Calculated properties

MoCl5(ads) → MoCl4(ads) + Cl(ads) on Mo(321) at an Al precoverage of 5.4 nm⁻², 1.11 nm² cell; RPBE//rev-vdW-DF2 (remark: the top lies below the separated reactants or products); energy of the transition state relative to the gas-phase reactant: -3.02 eV
reaction Rh(MeCp)(chd)* → Rh(cyclo[C(CH2)CHCHCHCH])(chd)* + H* on Rh(111) precovered with 5.7 NH per nm², 1.57 nm² cell, chd: 1,3-cyclohexadiene; optB88-vdW//rev-vdW-DF2 (remark: the same calculation in rev-vdW-DF2 missed its lab check on clean surfaces' barriers; the barrier may be far too high, as the path may not begin at the reactant's lowest pose; any barrier to entering the layer is left out); energy of the transition state relative to the gas-phase reactant: 0.27 eV
reaction Ru(hfac)2(CO)2* → Ru(CF3C(O)CC(CF3)O)(hfac)(CO)2* + H* on Ru(0001) precovered with 12.6 Si per nm², 1.59 nm² cell, hfac: hexafluoroacetylacetonate; rev-vdW-DF2 (remark: this method missed its lab check on clean surfaces' barriers; the layer has a lower arrangement that the search missed; the layer rearranges into a lower form than its reference; the search may have missed a lower arrangement of the layer); energy of the transition state relative to the gas-phase reactant: -0.59 eV
HCOOH(ads) → HCOO(ads) + H(ads) on Ir(111) at a PF3 precoverage of 2.9 nm⁻², 1.03 nm² cell; RPBE//rev-vdW-DF2 (remark: any barrier to entering the layer is left out); energy of the transition state relative to the gas-phase reactant: 0.50 eV